Simulation summary

Calculations on YSc3Al2N6 (C2) with PBE yield an average distance from Sc to its 6 nearest neighbors of 2.247 Å and an average distance from Y to its 6 nearest neighbors of 2.324 Å.

Calculations on ordered Sc0.5Al0.25In0.25N (Cm) with PBE yield an average distance from Sc to its 6 nearest neighbors of 2.246 Å and an average distance from Al to its 6 nearest neighbors of 2.146 Å.

Calculations on In2ScGaAl4O12 (P1) with r2SCAN (remark: doubtful: two programs disagree under PBEsol) yield an average distance from Sc to its 6 nearest neighbors of 2.106 Å.

With PBE, we obtain for YSc2Al3N6 (Cm) an average distance from Sc to its 6 nearest neighbors of 2.243 Å and an average distance from Al to its 6 nearest neighbors of 2.205 Å.

With r2SCAN, we obtain for wolframite-type scandium tantalate an average distance from Sc to its 6 nearest neighbors of 2.123 Å.

Calculations on Sc2GeSiO7 (Cm) with r2SCAN yield an average distance from Sc to its 6 nearest neighbors of 2.128 Å.

With r2SCAN, we obtain for YScTa2O8 (P2) an average distance from Sc to its 6 nearest neighbors of 2.152 Å and an average distance from Y to its 6 nearest neighbors of 2.259 Å.

Calculations on YSc2AlN4 (P2/m) with PBE yield an average distance from Sc to its 6 nearest neighbors of 2.270 Å and an average distance from Al to its 6 nearest neighbors of 2.232 Å.

With PBEsol, we obtain for Sc2InCu3O6 (C2/m) an average distance from Sc to its 6 nearest neighbors of 2.119 Å and an average distance from In to its 6 nearest neighbors of 2.182 Å.

Calculations on ordered YSc0.5In0.5GaN3 (Cm) with r2SCAN yield an average distance from Sc to its 6 nearest neighbors of 2.293 Å and an average distance from Y to its 6 nearest neighbors of 2.363 Å.